Computed values

amorphous In-Ga oxide (In:Ga = 1:1), O atom (bonded to 4 In at 2.07 to 2.28 Å), defect-free, quenched sample 7 | r2SCAN with semicore states (remark: such values missed their lab check; a learned potential made the glass) | ¹⁷O NMR quadrupolar coupling parameter C_Q -2.76 MHz
amorphous indium zinc oxide with an atomic In:Zn ratio of 5:1, O atom (bonded to 4 In; 3.23 Å from the defect) at interstitial H (charge +1; as a hydroxyl; nearest metals In at 2.6 Å, In at 2.8 Å, In at 2.9 Å, In at 2.9 Å and In at 3.1 Å) | r2SCAN (remark: such values missed their lab check; a learned potential made the glass) | ¹⁷O NMR quadrupolar coupling parameter C_Q 1.90 MHz | quadrupolar asymmetry parameter η_Q 0.76
amorphous In-Zn oxide (In:Zn = 1:2), O atom (bonded to 1 In and 3 Zn; 3.32 Å from the defect) at an O vacancy holding two H (charge +2; as one H on metal and a hydroxyl; the missing O was bonded to 2 In and 2 Zn; nearest metals Zn at 1.9 Å, In at 2.4 Å, Zn at 2.7 Å, In at 2.7 Å and Zn at 3.1 Å) | LAK on r2SCAN geometries (remark: such values missed their lab check; a learned potential made the glass) | ¹⁷O NMR quadrupolar coupling parameter C_Q -2.35 MHz
amorphous gallium zinc oxide with an atomic Ga:Zn ratio of 1:1, O atom (bonded to 2 Ga and 1 Zn; to 3 Ga and 1 Zn without the defect; 3.12 Å from the defect) at an O vacancy (charge +2; the missing O was bonded to 2 Ga and 1 Zn; nearest metals Zn at 1.6 Å, Ga at 2.2 Å, Ga at 2.6 Å, Zn at 3.2 Å and Ga at 3.3 Å) | HSE06 on r2SCAN geometries (remark: such values missed their lab check; a learned potential made the glass; includes a lasting rearrangement of the glass) | ¹⁷O NMR quadrupolar coupling parameter C_Q 4.15 MHz
amorphous Ga2O3, O atom (of a hydroxyl; neighbours Ga at 1.96 Å (which has 5 O), Ga at 2.05 Å (6 O), Ga at 2.14 Å (5 O); H at 0.992 Å; 0.99 Å from the defect) at interstitial H (charge +1; as a hydroxyl; nearest metals Ga at 2.4 Å, Ga at 2.4 Å, Ga at 2.5 Å, Ga at 2.5 Å and Ga at 2.6 Å) | r2SCAN (remark: such values missed their lab check; a learned potential made the glass) | ¹⁷O NMR quadrupolar coupling parameter C_Q -4.23 MHz | quadrupolar asymmetry parameter η_Q 0.55
amorphous indium zinc oxide with an atomic In:Zn ratio of 2:1, O atom (bonded to 4 In at 2.11 to 2.26 Å), pristine structure from quench run 5 | LAK on r2SCAN geometries (remark: such values missed their lab check; a learned potential made the glass) | ¹⁷O NMR quadrupolar coupling parameter C_Q 1.33 MHz
amorphous indium gallium oxide with an atomic In:Ga ratio of 3:1, O atom (bonded to 3 In at 2.00 to 2.13 Å), pristine structure from quench run 6 | r2SCAN with semicore states (remark: such values missed their lab check; a learned potential made the glass) | ¹⁷O NMR quadrupolar coupling parameter C_Q 4.93 MHz
amorphous InGaZnO_x (In/Ga/Zn molar ratio 2/3/1), O atom (bonded to 1 In, 2 Ga and 1 Zn; 3.80 Å from the defect) at interstitial H (charge -1; as a hydroxyl; nearest metals Zn at 2.3 Å, Zn at 2.4 Å, In at 2.6 Å, Ga at 2.6 Å and Ga at 2.7 Å) | LAK on r2SCAN geometries (remark: such values missed their lab check; a learned potential made the glass; metals trap two of the electrons, and in HSE06 such forms are almost never as stable as charge +1; includes a lasting rearrangement of the glass) | ¹⁷O NMR quadrupolar coupling parameter C_Q -1.90 MHz
amorphous InGaZnO4, O atom (bonded to 1 In, 1 Ga and 2 Zn; 2.74 Å from the defect) at interstitial H (charge -1; as H on metal; nearest metals Ga at 1.7 Å, Zn at 1.7 Å, Zn at 2.7 Å, Ga at 3.3 Å and Ga at 3.3 Å) | HSE06 on r2SCAN geometries (remark: such values missed their lab check; a learned potential made the glass; usually not the lowest form at this charge; includes a lasting rearrangement of the glass) | ¹⁷O NMR quadrupolar coupling parameter C_Q 1.30 MHz
amorphous indium gallium oxide with an atomic In:Ga ratio of 1:2, O atom (bonded to 1 In and 2 Ga; 2.40 Å from the defect) at an O vacancy (charge +2; the missing O was bonded to 1 In and 2 Ga; nearest metals Ga at 2.0 Å, Ga at 2.1 Å, In at 2.2 Å, Ga at 3.3 Å and Ga at 3.5 Å) | HSE06 on r2SCAN geometries (remark: such values missed their lab check; a learned potential made the glass) | ¹⁷O NMR quadrupolar coupling parameter C_Q 6.41 MHz
amorphous indium zinc oxide with an atomic In:Zn ratio of 1:5, O atom (bonded to 4 Zn at 1.92 to 1.98 Å), pristine structure from quench run 6 | LAK on r2SCAN geometries (remark: such values missed their lab check; a learned potential made the glass; the sign means little, as η is near 1) | ¹⁷O NMR quadrupolar coupling parameter C_Q -2.12 MHz
amorphous In-Ga oxide (In:Ga = 2:1), O atom (bonded to 3 In and 1 Ga; 2.65 Å from the defect) at interstitial H (charge +1; as a hydroxyl; nearest metals In at 2.5 Å, In at 2.5 Å, In at 2.8 Å, In at 3.0 Å and In at 3.1 Å) | HSE06 on r2SCAN geometries (remark: such values missed their lab check; a learned potential made the glass) | ¹⁷O NMR quadrupolar coupling parameter C_Q 2.55 MHz